{"formula": "monoclinic ordered In0.125Al0.875N", "sg": "Cm", "case": "Na_Al, chemically ordered alloy, 2a site, 4 N neighbors, mean bond length 1.91 Å, elemental reservoirs", "xc": "hybrid DFT (HSE06)", "remark": "not checked against measurements", "formation energy with the Fermi level at midgap [eV]": 5.66, "favored charge state for the Fermi level at the gap center [e]": -2, "formation energy E_f of the defect with charge +1 for a Fermi level at the top of the valence band [eV]": 6.91, "formation energy E_f of the defect with charge 0 for a Fermi level at the top of the valence band [eV]": 7.42, "formation energy E_f of the defect with charge -1 for a Fermi level at the top of the valence band [eV]": 8.52, "formation energy E_f of the defect with charge -2 for a Fermi level at the top of the valence band [eV]": 10.20}
{"formula": "ordered Hf0.5Zr0.5O2", "sg": "P21", "case": "Br_O, ordered alloy, 2a site coordinated by 2 Zr, 1 Hf and 1 O at an average distance of 2.21 Å, chemical potentials set to those of the pure elements", "xc": "r2SCAN with HSE06 band edges", "remark": "not converged with the cell's size; not checked against measurements", "formation energy with the Fermi level at midgap [eV]": 5.96, "favored charge state for the Fermi level at the gap center [e]": 1}